Crystal  Space group  Case  Functional  Remark  Result
zinc-blende silicon carbide  -  vacancy–H complex (V$_\text{C}$–H$_\text{i}$)  HSE06  the atom fills the vacancy  binding energy (positive if they attract) (v_C(+2) + H_i(+1) → v_C–H_i(+3)) 0.80 eV
SrAl2SiS6  C2/c  (021) surface, ending in Al over AlS4  r2SCAN+rVV10  -  outer atoms move out from slab middle (Al) -1.15 Å
Mn(CO3)2  R-3  -  r2SCAN+U+rVV10  -  magnetisation 0.39 T
HfCo$_2$Si$_2$  I4/mmm, tetragonal  (001) surface, terminated by a half-occupied layer of Hf over Si  r2SCAN  -  work function 3.70 eV
Mn$_2$CrO$_5$  P2/c, monoclinic  -  r2SCAN+U  -  nearest neighbours (Mn–O) 1.82 Å; nearest neighbours (Cr–O) 1.94 Å
germanium  -  P substitutional  HSE06  shallow levels aren't counted  only stable charge 1 e
monoclinic gallium telluride  C2/m, monoclinic  Ga vacancy, Wyckoff site 4i, x = 0.26, y = 0, z = 0.7  r2SCAN+rVV10 with HSE06 band edges  -  transition level above valence band (-1/-2) 1.26 eV; transition level below conduction band (-1/-2) 0.42 eV; transition level above valence band (-2/-3) 1.37 eV; transition level below conduction band (-2/-3) 0.31 eV
Ca2V3O8  C2/m  (31-1) surface, ending in 2 O over VO, from the bulk band edges  r2SCAN+U  -  electron affinity 4.14 eV
AgCuIn$_2$Se$_4$  I$\bar{4}$, tetragonal  (001) surface, terminated by a half-occupied layer of Se over CuIn, from the bulk band edges  HSE06  -  electron affinity 4.35 eV
Ba(NO3)Cl  Pnma  (001) surface, ending in Cl over Ba, from the bulk band edges  r2SCAN  -  electron affinity 3.42 eV
β-silicon nitride  -  C–O complex (C$_\text{Si}$–O$_\text{i}$)  HSE06  C_Si–O_i can rearrange into a lower defect  net spin moment (charge -2) 0 μB
Sr$_2$BiV$_3$O$_{11}$  P$\bar{1}$, triclinic  Li-on-Sr substitution, Wyckoff site 2i, x = 0.16, y = 0.61, z = 0.86  r2SCAN with HSE06 band edges  further charges may be stable  transition level above valence band (+1/-1) 0.95 eV; transition level below conduction band (+1/-1) 3.10 eV
lanthanum diantimonide  Cmce, orthorhombic  (101) surface, terminated by La over Sb  r2SCAN+rVV10  -  outer atoms move out from slab middle (La) -0.17 Å
CrF5  Pbcm  (100) surface, ending in F over F and Cr, from the bulk band edges  HSE06  -  electron affinity 7.86 eV
wolframite indium niobate  -  H in an interstitial position  r2SCAN with HSE06 band edges  further charges may be stable  zero phonon line (hole capture at charge 0) 4.15 eV; relaxation energy (hole capture at charge 0) 0.81 eV; mean phonon energy (hole capture at charge 0) 80 meV; lower bound on the Huang Rhys factor (hole capture at charge 0) 10.1; classical barrier to nonradiative capture (hole capture at charge 0) 3.45 eV; emission peak if radiative (hole capture at charge 0) 3.34 eV
MnCrF$_4$  P2$_1$/c, monoclinic  (010) surface, terminated by F over F and MnCr  r2SCAN+U  -  empty surface states below conduction bottom 0.25 eV; tensile surface stress averaged over directions 1.9 N/m
MgAgAs-type ErAuSn  -  (311) surface, terminated by a half-occupied layer of Au over Sn, from the bulk band edges  HSE06  4f levels left out  electron affinity 3.79 eV
monoclinic zirconia  -  native O interstitial  r2SCAN with HSE06 band edges  -  unpaired electrons (charge +2) 0.00; unpaired electrons (charge +1) 1; unpaired electrons (charge 0) 0.00; unpaired electrons (charge -2) 0.00
Ca2Pt2Cd  Immm  (011) surface, ending in Cd over Pt  r2SCAN  -  work function 3.64 eV
Ca$_3$MgO$_4$  Pmmm, orthorhombic  (001) surface, terminated by a half-occupied layer of CaO over Ca, from the bulk band edges  r2SCAN  -  electron affinity -0.17 eV
SrMg$_3$TiN$_4$  I4$_1$/a, tetragonal  C-on-N substitution, 16f lattice site located at 0.08, 0.08, 0.69  r2SCAN with HSE06 band edges  -  unpaired electrons (charge +1) 2; unpaired electrons (charge 0) 1; unpaired electrons (charge -1) 0.00
HfZr3O8  I-42m  Nb on Hf's site  r2SCAN with HSE06 band edges  -  unpaired electrons (charge +1) 0.00; unpaired electrons (charge 0) 1; unpaired electrons (charge -1) 2
tetragonal silicon disulfide  -  (110) surface, terminated by S over Si, from the bulk band edges  r2SCAN  -  electron affinity 4.10 eV
TmMoO$_4$F  C2/m, monoclinic  F vacancy, under the most favorable growth conditions for the defect  r2SCAN with HSE06 band edges  further charges may be stable  formation energy with Fermi level at valence band top (charge +1) -3.47 eV; formation energy with Fermi level at valence band top (charge 0) 0.09 eV
BiCrSe$_3$  P2$_1$/m, monoclinic  -  HSE06  -  calculated layer band gap 0.95 eV
spinel CdSc$_2$Se$_4$  -  Se on the Cd site  r2SCAN+rVV10 with HSE06 band edges  further charges may be stable  unpaired electrons (charge +2) 0.00; unpaired electrons (charge +1) 1; unpaired electrons (charge 0) 0.00
WMoTe$_2$Se$_2$  P$\bar{6}$m2, hexagonal  Te on the Se site, under the most favorable growth conditions for the defect  r2SCAN+rVV10 with HSE06 band edges  -  formation energy with Fermi level at valence band top (charge 0) -0.04 eV
dolomite (calcium magnesium carbonate)  -  native Ca interstitial  r2SCAN with HSE06 band edges  further charges may be stable  unpaired electrons (charge +2) 0.00; unpaired electrons (charge +1) 1; unpaired electrons (charge 0) 0.00
LiSmCu$_2$P$_2$  P$\bar{3}$m1, trigonal  neutral Li vacancy, lithium chemical potential at its upper limit  r2SCAN  -  formation energy 1.01 eV
Ni$_2$RhS$_4$  Imma, orthorhombic  (011) surface, terminated by a half-occupied layer of Ni$_2$Rh over 4 S  r2SCAN  -  outer atoms move out from slab middle (Rh) -1.53 Å
Ti$_8$N$_5$  P$\bar{4}$m2, tetragonal  -  r2SCAN  -  formation energy -1.58 eV/atom
La2Si2O7  P1  Fe on La's site, site 1a at 0.06 0.53 0.48  r2SCAN with HSE06 band edges  further charges may be stable  zero phonon line (electron capture at charge 0) 3.40 eV; relaxation energy (electron capture at charge 0) 1.22 eV; mean phonon energy (electron capture at charge 0) 71 meV; lower bound on the Huang Rhys factor (electron capture at charge 0) 17.3; classical barrier to nonradiative capture (electron capture at charge 0) 0.97 eV; emission peak if radiative (electron capture at charge 0) 2.18 eV